Simulation summary

Task: estimate the r2SCAN+rVV10 result for the reaction Si-C + HF → Si-F + H-C of one molecule with one Si-C bond in amorphous SiBCN with 8% H (modelled as Si28B24N54C8H10) (at one 1.9 Å bond picked for a low transition state, with the attacked Si bonded to 3 N and 1 C, and the leaving C to 2 B and 2 Si at angles of 91°, 109° and 118° to the bond) (remark: this method missed its lab check on reaction energies; the glass is a bond-switching model; this glass's gap and easiest reactions may be those of defects; the molecule splits at another bond first; the attacked bond doesn't fully break).
Answer: Gibbs free energy of reaction at 25 °C with each gas at 1 bar 0.41 eV, Gibbs free energy of reaction at 400 °C with each gas at 1 bar 0.99 eV and Gibbs free energy of reaction at 900 °C with each gas at 1 bar 1.74 eV

Q: What does r2SCAN+rVV10 give for the reaction Si-CH3 + H2S → Si-SH + CH4 of one molecule with one Si-CH3 bond in amorphous carbon-doped silicon oxide (SiCOH) with a methyl/Si molar ratio of two thirds (represented by Si27C18O45H54) (single site chosen for a low-energy transition state: bond length 1.83 Å, Si under attack with 3 O and 1 C neighbors, departing C with 3 H and 1 Si neighbors and angles to the bond of 111°, 111° and 111°) (remark: this method missed its lab check on reaction energies; the glass is a bond-switching model)?
A: The ΔGr (byproduct removed to the gas phase, T = 25 °C, pi = 1 bar for every gas) is -0.50 eV, the ΔGr (byproduct removed to the gas phase, T = 400 °C, pi = 1 bar for every gas) is -0.41 eV and the ΔGr (byproduct removed to the gas phase, T = 900 °C, pi = 1 bar for every gas) is -0.27 eV.

Task: estimate the r2SCAN+rVV10 result for the reaction Si-C + H2O → Si-OH + H-C of one molecule with one Si-C bond in a-SiC:H with 42 at.% H (modeled as Si40C44H60) (at one 1.91 Å bond picked for a low product, with the attacked Si bonded to 1 H and 3 C, and the leaving C to 1 H and 3 Si at angles of 101°, 103° and 131° to the bond) (remark: this method missed its lab check on reaction energies; the glass is a bond-switching model).
Answer: Gibbs free energy of reaction at 25 °C with each gas at 1 bar -1.13 eV, Gibbs free energy of reaction at 400 °C with each gas at 1 bar -0.51 eV and Gibbs free energy of reaction at 900 °C with each gas at 1 bar 0.27 eV

Task: estimate the r2SCAN+rVV10 result for the reaction Si-N + H2O → Si-OH + H-N of one molecule with one Si-N bond in Hf2Si2O5N2 (amorphous) (at one 1.69 Å bond picked as typical, with the attacked Si bonded to 3 O and 1 N, and the leaving N to 2 Si and 1 Hf at angles of 121° and 139° to the bond) (remark: this method missed its lab check on reaction energies; a learned potential made the glass; other bonds change too; the search is unsure in glasses with a metal; the attacked bond doesn't fully break).
Answer: Gibbs free energy of reaction at 25 °C with each gas at 1 bar 0.85 eV, Gibbs free energy of reaction at 400 °C with each gas at 1 bar 1.50 eV and Gibbs free energy of reaction at 900 °C with each gas at 1 bar 2.33 eV

Q: What does r2SCAN+rVV10 give for the reaction Si-H + HF → Si-F + H2 of one molecule with one Si-H bond in a-SiCN:H with 39 at.% H (modeled as Si36N22C28H54) (one representative 1.47 Å bond, attacked Si coordinated by 1 H and 3 N, leaving H by 1 Si) (remark: this method missed its lab check on reaction energies; the glass is a bond-switching model)?
A: The ΔGr (byproduct removed to the gas phase, T = 25 °C, pi = 1 bar for every gas) is -1.56 eV, the ΔGr (byproduct removed to the gas phase, T = 400 °C, pi = 1 bar for every gas) is -1.47 eV and the ΔGr (byproduct removed to the gas phase, T = 900 °C, pi = 1 bar for every gas) is -1.39 eV.

Task: estimate the r2SCAN+rVV10 result for the reaction Si-F + H2 → Si-H + HF of one molecule with one Si-F bond in fluorine-doped silicate glass (SiOF) with 7 at% F (Si36F8O68 supercell) (for a single 1.59 Å bond chosen for its low-energy transition state, bond lengths at the attacked atom Si–F 1.59 Å and Si–O 1.61, 1.61 and 1.61 Å, departing F bound to 1 Si) (remark: this method missed its lab check on reaction energies; the glass is a bond-switching model).
Answer: ΔGr (byproduct removed to the gas phase, T = 25 °C, pi = 1 bar for every gas) 1.55 eV, ΔGr (byproduct removed to the gas phase, T = 400 °C, pi = 1 bar for every gas) 1.46 eV and ΔGr (byproduct removed to the gas phase, T = 900 °C, pi = 1 bar for every gas) 1.38 eV

Q: What does r2SCAN+rVV10 give for the reaction P=O + H2O → P(OH)-OH of one molecule with one P=O bond in BPSG with an atomic ratio B:P:Si = 3:2:14 (modeled as Si28B6P4O75) (at one 1.45 Å bond picked as typical, with the attacked P bonded to O at 1.45, O at 1.57, O at 1.57 and O at 1.58 Å, and the double bond's O to P at 1.45 Å, the 2nd of 2 such) (remark: this method missed its lab check on reaction energies; the glass is a bond-switching model)?
A: The Gibbs free energy of reaction at 25 °C with each gas at 1 bar is 0.56 eV, the Gibbs free energy of reaction at 400 °C with each gas at 1 bar is 1.19 eV and the Gibbs free energy of reaction at 900 °C with each gas at 1 bar is 1.97 eV.

Q: What does r2SCAN+rVV10 give for the reaction Si-O + HF → Si-F + H-O of one molecule with one Si-O bond in Al2SiO5 (amorphous) (a single typical 1.63 Å bond between the attacked Si (bound to 4 O) and the leaving O (bound to 2 Si, bond angle 170°)) (remark: this method missed its lab check on reaction energies; a learned potential made the glass; other bonds change too; the search is unsure in glasses with a metal)?
A: The Gibbs free energy of reaction at 25 °C with each gas at 1 bar is 0.43 eV, the Gibbs free energy of reaction at 400 °C with each gas at 1 bar is 1.04 eV and the Gibbs free energy of reaction at 900 °C with each gas at 1 bar is 1.83 eV.